DFT results

Hf2WSi2 [P4/mbm], (100) surface, 6.6 Å film; MS-PBEl; electronic DOS in a window of about ±0.2 eV centered on the Fermi energy: 0.884 states/eV per atom